First-principles data

When a substitutional sulfur dopant (SGe) in germanium-I is calculated with DFT (r2SCAN), the number of unpaired electrons per defect of charge +2 is 0.0, the number of unpaired electrons per defect of charge +1 is 1, the number of unpaired electrons per defect of charge 0 is 0.0 and the S site-projected magnetic moment inside the PAW augmentation sphere, defect charge +1 is 0.10 μ_B.

We ran PBEsol + Kubo-Greenwood on a random distribution of C on the N sublattice of ditungsten nitride (W2N) (I41/amd) (3.1 per 100 lattice sites, or 9% of the N sites, atoms at rest, averaged over directions) (remark: not checked against measurements; the extrapolation to zero broadening is over 20% unsure; may be somewhat high, as the method gives the perfect crystal a resistivity too) and found that its electrical resistivity in the T → 0 limit is 10.0 uOhm cm and its specific residual resistivity of the defects ρ0/c is 3.2 μΩ cm per % of sites.

We ran LDA on r²SCAN+rVV10 geometries on a free-standing (101) film of 6 cation layers cut from tetragonal (P42/nmc) HfO2 (indexed on a 3.6 × 3.6 × 5.2 Å cell, bare, doped with 1 Ta for Hf and 1 N for O per 45 Å² cell, dopants in the middle layers) (remark: not checked against measurements; the doped film is only metastable) and found that its solution energy (taking up monoclinic TaON and giving off monoclinic HfO2) is 0.746 eV per Ta and its magnitude of the doping-induced change in the vacuum-level step is 0.02 eV.

When scandium replacing silicon (ScSi) in α-quartz silicon dioxide (charge 0, spin 1/2, about C1 symmetry, nucleus: O with 1 Si at 1.67 Å and 1 Sc at 2.11 Å, with the most spin) is calculated with r²SCAN on HSE06 geometries (remark: HSE06, which gave the structure, may spread the hole too far; in a test radical the isotropic part was over 25% off the all-electron value), the a_iso(¹⁷O) is -77.3 MHz and the ¹⁷O anisotropic HFCC A_aniso (A∥ = A_iso + 2A_aniso) is -103 MHz.